crystal & space group & method & average distance from the Br site to the atoms in its nearest-neighbour shell [Å] \\
\hline
C$_{10}$H$_{10}$Br$_{6}$IN$_{2}$P & C2/m, No. 12 & r2SCAN+D3(BJ) & 2.366 \\
C$_{10}$H$_{10}$Br$_{2}$N$_{2}$Pd & C2/m, No. 12 & r2SCAN+rVV10 & 2.469 \\
Sn3Br8 & P21/c & r2SCAN+rVV10 & 2.687 \\